DFT results

HSE06 hybrid DFT gives AgInSn (Amm2) an electronic density of states near the Fermi level (within about 0.2 eV) of 0.407 states/eV per atom and an average electron speed at the Fermi level of 9.919 10⁵ m/s.

HISS+SOC gives Au2ZnSb (R3m) an electronic density of states near the Fermi level (within about 0.2 eV) of 0.287 states/eV per atom and an average electron speed at the Fermi level of 10.54 10⁵ m/s.

HSE06 hybrid DFT predicts that Sc3Pt2 (P-3m1) has an electronic density of states near the Fermi level (within about 0.2 eV) of 0.451 states/eV per atom.

DFT (PBEsol) gives ordered Hf0.75Ti0.25P (P3m1) an electronic density of states near the Fermi level (within about 0.2 eV) of 0.274 states/eV per atom.

vdW-DF gives CaLuGaSi (Amm2) an electronic density of states near the Fermi level (within about 0.2 eV) of 0.701 states/eV per atom.

DFT-LDA predicts that Ti2BTe (R-3m) has an electronic density of states near the Fermi level (within about 0.2 eV) of 0.650 states/eV per atom and an average electron speed at the Fermi level of 3.352 10⁵ m/s.

r²SCAN+rVV10 gives Ti2VSn (P4/mmm) (on the lattice of Ti2TaSn) an electronic density of states near the Fermi level (within about 0.2 eV) of 0.822 states/eV per atom and an average electron speed at the Fermi level of 2.997 10⁵ m/s.

PBEsol+SOC gives BaZn2As2 (P4/mmm) (remark: doubtful) an electronic density of states near the Fermi level (within about 0.2 eV) of 0.290 states/eV per atom.

DFT-LDA predicts that KSrMgIn (F-43m) has an electronic density of states near the Fermi level (within about 0.2 eV) of 0.952 states/eV per atom and an average electron speed at the Fermi level of 4.349 10⁵ m/s.

DFT (PBEsol) gives Cu2Sn (P-3m1) an electronic density of states near the Fermi level (within about 0.2 eV) of 0.327 states/eV per atom.

PBEsol+U gives V6CO2 (P-31m) (on the lattice of Ti6CO2) an electronic density of states near the Fermi level (within about 0.2 eV) of 0.876 states/eV per atom.

HSE06 hybrid DFT gives Au3AsSe4 (P-43m) an electronic density of states near the Fermi level (within about 0.2 eV) of 0.385 states/eV per atom.

HLE17 predicts that ordered V3Ge0.5Si0.5 (Pm-3) has an electronic density of states near the Fermi level (within about 0.2 eV) of 1.571 states/eV per atom.

r²SCAN+SOC predicts that HfAu4 (I4/m) (+0.5% uniaxial strain along [001]) has an electronic density of states near the Fermi level (within about 0.2 eV) of 0.262 states/eV per atom, an elastic strain energy of 0.062 meV atom⁻¹ and a longitudinal stress in uniaxial tension (+) or compression (−) of 0.238 GPa.

AM05 predicts that Hf2Si (dihafnium silicide) (I4/mcm) (+2% uniaxial strain along [110], other dimensions held) has an electronic density of states near the Fermi level (within about 0.2 eV) of 0.400 states/eV per atom, an elastic strain energy of 6.012 meV atom⁻¹ and a longitudinal stress in uniaxial tension (+) or compression (−) of 5.272 GPa.

DFT (PBEsol) gives NiCo2Sn2 (P-6m2) (remark: not the ground state) an electronic density of states near the Fermi level (within about 0.2 eV) of 0.781 states/eV per atom, a spin polarization P close to the Fermi level of -40.90 %, a Voigt–Reuss–Hill shear modulus of 65.02 GPa, a polycrystalline Young's modulus (Hill) of 170.6 GPa, an elastic tensor component C11 of 235.0 GPa and an elastic tensor component C12 of 133.4 GPa.